Computed values

## 2H-Se₂W, (0001) biaxial strain, ε = -2.25%
PET-MAD-S 1.6+D3(BJ) (machine-learned potential) results
lowest zone-center optical phonon frequency (negative if imaginary): 21.76 cm^-1

## tetragonal Ge₂Si in No. 119, (001) biaxial strain, ε = +2%
MACE-MPA-0 (machine-learned potential) results
lowest zone-center optical phonon frequency (negative if imaginary): 90.24 cm^-1

## Hf4TiN5 in I4/mmm
PET-MAD-S 1.6 (machine-learned potential) results
lowest zone-center optical phonon frequency (negative if imaginary): 70.03 cm^-1

## rhombohedral ordered KCl₀.₅Br₀.₅ in No. 166, (0001) biaxial strain, ε = -2%
PBEsol results
lowest zone-center optical phonon frequency (negative if imaginary): 88.11 cm^-1
average electronic part of the relative permittivity: 2.533

## L12 Fe3Pt in Pm-3m
EAM (force field) results
lowest zone-center optical phonon frequency (negative if imaginary): 144.6 cm^-1

## anatase O₂Ti
PBE results
lowest zone-center optical phonon frequency (negative if imaginary): 119.1 cm^-1
average electronic part of the relative permittivity: 6.716
orientationally averaged refractive index in the long-wavelength limit: 2.591
optical birefringence (extraordinary minus ordinary): -0.107
measured: electronic permittivity 6.25 (anatase, at 600 nm), refractive index 2.54 (anatase, at 589 nm, mean of principal indices), size of the birefringence 0.0732 (anatase, at 589 nm, 298 K)

## KLaZr2O6 in Pmm2
SevenNet-0 (machine-learned potential) results
lowest zone-center optical phonon frequency (negative if imaginary): 40.94 cm^-1

## HfO2 in P-3m1
PBE+D3(BJ) results
lowest zone-center optical phonon frequency (negative if imaginary): 265.5 cm^-1

## Sc2ZnO4 in Fd-3m
MACE-MPA-0 (machine-learned potential) results
lowest zone-center optical phonon frequency (negative if imaginary): 109.2 cm^-1

## tetragonal CMg₂Na₂S in No. 99
SevenNet-l3i5 (machine-learned potential) results
lowest zone-center optical phonon frequency (negative if imaginary): 25.98 cm^-1

## monoclinic PtS₄Sn in No. 10, at a pressure of 2 GPa
PBE+D3(BJ) results
lowest zone-center optical phonon frequency (negative if imaginary): 103.0 cm^-1

## trigonal ordered Mg₀.₂₅Zn₀.₇₅O in No. 156
PBE results
lowest zone-center optical phonon frequency (negative if imaginary): 72.62 cm^-1

## BiBr₆In, 2D form
PET-MAD-S 1.6+D3(BJ) (machine-learned potential) results
lowest zone-center optical phonon frequency (negative if imaginary): 33.97 cm^-1

## monoclinic O₆Si₂Sn in No. 5, +3% strain along [100], no Poisson relaxation
PET-MAD-S 1.6 (machine-learned potential) results
lowest zone-center optical phonon frequency (negative if imaginary): 106.6 cm^-1

## rhombohedral ordered Mg₀.₅Zn₀.₅O in No. 160
PBE results
lowest zone-center optical phonon frequency (negative if imaginary): 120.5 cm^-1
average electronic part of the relative permittivity: 3.833
orientationally averaged refractive index in the long-wavelength limit: 1.958

## tetragonal AgHINa in No. 99
PBE results
lowest zone-center optical phonon frequency (negative if imaginary): -577.8 cm^-1